Computed values

Task: estimate the r2SCAN meta-GGA result for Cu₂₃O₁₂ in P-1.
Answer: E_f -0.49 eV atom⁻¹

Task: estimate the r2SCAN meta-GGA result for Sc₂Zr₂GeS₈ in C2/m.
Answer: cell volume per atom 23.2 Å³/atom

Task: estimate the r2SCAN+rVV10 result for Sc₃AlTe₄Se₂ in I4₁/amd.
Answer: calculated electronic band gap 0.20 eV

Task: estimate the r2SCAN meta-GGA result for NbC in P-6m2.
Answer: volumetric mass density 7.47 g cm⁻³, atomisation energy per atom 7.23 eV atom⁻¹ and DOS(EF) 0.48 per eV per atom
In experiments on NbC (NaCl type, Fm-3m), the cohesive energy is 8.25 eV per atom. In experiments on NbC (cubic, Fm-3m), the density is 7.82 g/cm³ (298 K).

Task: estimate the r2SCAN meta-GGA result for FeOs(100) in Pm-3m.
Answer: electron work function 4.36 eV

Task: estimate the r2SCAN+rVV10 result for Sr₂NF in R-3m.
Answer: volumetric mass density 4.66 g cm⁻³, decomposition energy ΔEd (compound minus competing phases) -67 meV per atom and atomisation energy per atom 4.52 eV atom⁻¹

Task: estimate the r2SCAN meta-GGA result for LaPtGa₆(112) in P4/mmm.
Answer: r²SCAN adsorption energy of O -0.97 eV

Q: What does r2SCAN meta-GGA give for YHfAg₆(110) in P4mm?
A: The specific surface energy is 1.05 J/m².

Task: estimate the r2SCAN meta-GGA result for Ca₁₂Hf₅GeO₂₄(13-1) in P2/m.
Answer: VBM depth below vacuum 4.98 eV

Task: estimate the r2SCAN meta-GGA result for NbMoAs₂S₄ in P2₁/m (remark: the magnetic order is undecided).
Answer: maximum on-site magnetic moment 0.17 μB, saturation magnetic polarisation Js 0.00 T, modulus of the electron spin polarization P(EF) 0.00 % and energy of the lowest non-ferromagnetic order relative to the ferromagnetic state -2 meV per magnetic atom

Task: estimate the r2SCAN meta-GGA result for Ta₄Ir₅Al in P2/m.
Answer: calculated electronic band gap 0.00 eV

Q: What does r2SCAN meta-GGA give for CuP₁₅(011) in P2₁/m?
A: The specific surface energy is 0.10 J/m².

Task: estimate the r2SCANh result for Ag₁₄CuIn₆Ga₇O₂₈ in P-3.
Answer: E_f -1.23 eV atom⁻¹

Task: estimate the HSE06 hybrid DFT result for La₂ZnGeO₂ in P6₃/mmc.
Answer: calculated electronic band gap 0.68 eV

Q: What does HSE06 hybrid DFT give for Li₂ZnMo₂O₈ in R3?
A: The calculated smallest direct gap is 5.74 eV.

Q: What does r2SCAN+rVV10 give for NiNb₃F₁₈(10-10) in P321?
A: The electron affinity χ from a semilocal functional is 8.84 eV and the semilocal IP is 9.93 eV.

Task: estimate the r2SCAN+rVV10 result for NaGeSi₁₂C₁₂H₉ in P1.
Answer: EST(h⁺) 0.63 eV and ε_STH − ε_VBM 1.63 eV

Task: estimate the DD-RSH-CAM with spin-orbit coupling result for orthorhombic perovskite CaZrO₃.
Answer: calculated smallest vertical gap relative to the band gap Eg, both from DD-RSH-CAM 0.00 eV

Q: What does DFT (PBEsol) give for AcSi₂ in P6/mmm?
A: The cell volume per atom is 22.9 Å³/atom.

Q: What does HSE06 hybrid DFT give for Zn₁₅PdHf₁₆O₄₈ in P1?
A: The magnetic moment per atom is 0.00 μB per atom.

Task: estimate the optB86b-vdW result for BiO(NO3) in Ibca.
Answer: magnetic moment per atom 0.00 μB per atom

Q: What does HSE06 hybrid DFT give for HgXe₃₅ in P-6m2?
A: The calculated electronic band gap is 5.95 eV.

Q: What does r2SCAN+U give for Zn₄Mn₃Fe₄O₁₆ in Cm?
A: The magnetic moment per atom is 0.00 μB per atom.

Q: What does r2SCAN meta-GGA give for AgBi₂TaO₄(TeO₃)₂(100) in P-1?
A: The specific surface energy is 0.41 J/m².

Q: What does HSE06 hybrid DFT give for SrCu2(BO3)2 in I-42m?
A: The calculated electronic band gap is 3.84 eV.

Q: What does r2SCAN meta-GGA give for CsSc3Th2S6 in P-3m1?
A: The volumetric mass density is 5.69 g cm⁻³, the atomisation energy per atom is 5.52 eV atom⁻¹ and the DOS(EF) is 0.492 per eV per atom.

Q: What does r2SCAN meta-GGA give for Ba₃SrSn₂RuO₁₀ in P4/nmm?
A: The volumetric mass density is 6.78 g cm⁻³, the decomposition energy ΔEd (compound minus competing phases) is 21 meV per atom, the atomisation energy per atom is 5.28 eV atom⁻¹ and the DOS(EF) is 0.19 per eV per atom.

Q: What does DFT (PBEsol) give for Ba₂Nd₂Cd₂H in I-4?
A: The shear elastic modulus is 15 GPa and the elastic modulus (E) is 39 GPa.

Q: What does r2SCAN meta-GGA give for ZrZnPb(10-10) in P6₃/mmc?
A: The electron work function is 4.30 eV.

Q: What does G0W0@r2SCAN give for Cd5Zn(SH)S5Cl in Pmn21?
A: The one-shot GW band gap is 2.76 eV.

Task: estimate the r2SCAN meta-GGA result for Sc6Zr3Ti7N16 in R-3m (no spin).
Answer: E_f -2.02 eV atom⁻¹

Q: What does HSE06 hybrid DFT give for Rb₅AuSe₂ in I4/mcm?
A: The calculated smallest direct gap is 0.90 eV and the calculated SOC-corrected band gap is 0.84 eV.